Q: What does r2SCAN give for Sr3Ag8Zn3 (C2/m)?
A: The closest Ag–Zn contact distance is 2.64 Å and the closest Sr–Ag contact distance is 3.21 Å.

Task: estimate the r2SCAN result for Ag2 As1 In1 S4 (P1).
Answer: closest As–S contact distance 2.29 Å, closest In–S contact distance 2.47 Å and closest Ag–S contact distance 2.58 Å

Task: estimate the r2SCAN result for Ag1 Al2 Y5 (I4/mcm).
Answer: nearest-neighbour spacing d(Al–Al) 2.63 Å, closest Y–Al contact distance 3.05 Å and closest Y–Ag contact distance 3.23 Å

Q: What does r2SCAN give for Ba3 Ga4 Si2 (C2/m)?
A: The nearest-neighbour spacing d(Ga–Ga) is 2.47 Å, the closest Ga–Si contact distance is 2.48 Å, the closest Ba–Ga contact distance is 3.54 Å and the closest Ba–Si contact distance is 3.54 Å.

Q: What does r²SCAN+rVV10 give for Np1 O5 Se1 (P2₁/m)?
A: The closest Se–O contact distance is 1.71 Å and the closest Np–O contact distance is 1.75 Å.

Q: What does r2SCAN give for Ni6AlB3 (Cmc21)?
A: The closest Ni–B contact distance is 1.95 Å and the closest Al–B contact distance is 2.23 Å.

Task: estimate the r²SCAN+rVV10 result for La5 Se8 Tl1 (I4̄).
Answer: closest La–Se contact distance 3.01 Å and closest Tl–Se contact distance 3.19 Å

Task: estimate the r²SCAN+U result for hexagonal potassium hexafluoromanganate(IV).
Answer: closest Mn–F contact distance 1.81 Å and closest K–F contact distance 2.81 Å

Task: estimate the r2SCAN result for Al1 Ca1 Si1 Zn2 (Imm2).
Answer: closest Zn–Si contact distance 2.41 Å, nearest-neighbour spacing d(Zn–Zn) 2.54 Å, closest Zn–Al contact distance 2.55 Å and closest Ca–Si contact distance 3.12 Å

Task: estimate the r2SCAN result for Ca5Ag2Al (I4/mcm).
Answer: nearest-neighbour spacing d(Ag–Ag) 2.80 Å, closest Ca–Ag contact distance 3.17 Å and closest Ca–Al contact distance 3.36 Å

Task: estimate the r2SCAN result for Al1 Cr1 W1 (P3m1).
Answer: closest W–Cr contact distance 2.58 Å and closest Cr–Al contact distance 2.64 Å

Q: What does r2SCAN give for TiNi14Al (P4/mmm)?
A: The nearest-neighbour spacing d(Ni–Ni) is 2.45 Å, the closest Ni–Al contact distance is 2.48 Å and the closest Ti–Ni contact distance is 2.48 Å.

Q: What does r2SCAN give for Bi1 Ta1 Ti2 (P4/mmm)?
A: The closest Ti–Ta contact distance is 2.87 Å and the closest Ti–Bi contact distance is 2.96 Å.

Task: estimate the r²SCAN+rVV10 result for Br5 Cl1 Os1 Rb2 (I4mm).
Answer: closest Os–Cl contact distance 2.31 Å, closest Os–Br contact distance 2.45 Å and closest Rb–Br contact distance 3.60 Å

Task: estimate the r²SCAN+rVV10 result for Ba2 In1 O1 (Cmcm).
Answer: closest Ba–O contact distance 2.63 Å and nearest-neighbour spacing d(In–In) 3.19 Å

Q: What does r²SCAN+U+rVV10 give for Cd5MnCl12 (C2/m)?
A: The closest Mn–Cl contact distance is 2.56 Å and the closest Cd–Cl contact distance is 2.63 Å.